Fr2KLaCl6 [Fm-3m, No. 225] | HSE06 | computed electronic band gap 6.22 eV
C4H8Cl4N3O2P3 [Cc, No. 9] | HSE06 | computed electronic band gap 5.78 eV
La3Cd2As6 [C2/m] | HSE06 | computed electronic band gap 0.00 eV
V3O2F6 [P-1, No. 2] | HSE06 | computed electronic band gap 2.15 eV
BiNb3(PO4)6 [R3, No. 146] | HSE06 | computed electronic band gap 3.75 eV
Ca2TaWO6 [R3] | HSE06 | computed electronic band gap 1.91 eV
Ag2BeSnS4 [I-4, No. 82] | HSE06 | computed electronic band gap 2.08 eV
Ti2Mn2RhIrSi2 [P-4m2, No. 115] | r2SCAN | computed electronic band gap 0.55 eV
Cd4Be3Si3O12Se [P-43n, No. 218] | HSE06 | computed electronic band gap 4.41 eV
CuZn [C2/m, No. 12] | r2SCAN | computed electronic band gap 0.00 eV; vs experiment: CuZn (Pm-3m): band gap = 0 eV (metallic, no gap)
Na4Pb [I4/m, No. 87] | HSE06 | computed electronic band gap 0.00 eV
alpha-strontium metasilicate | HSE06 | computed electronic band gap 6.42 eV